Computed values

According to PBEsol, Fe2Ir3 (C2/m) (spins parallel) has a lattice constant a of 4.615 Å, a lattice constant b of 2.665 Å, a lattice constant c of 10.70 Å, a density of 17.56 g/cm³ and a mean distance to the nearest neighbour of 2.569 Å.

According to r2SCAN, Fe₅Ni₄Si₃ (Imm2) has a density of states within about 0.4 eV of the Fermi level of 0.537 states/eV per atom, a spin polarisation near the Fermi level of -32.39 % and a largest spin moment on one atom of 2.983 μB.

At the PBEsol level, MoRuIrO₆ (P3̄m1) (at 2 GPa) (remark: doubtful: differences from other cells or methods may come from unequal k-meshes, smearings or other settings) shows a largest spin moment on one atom of 1.130 μB.

At the HSE06 level, MnTiVO4 (Cm) shows a largest spin moment on one atom of 4.491 μB.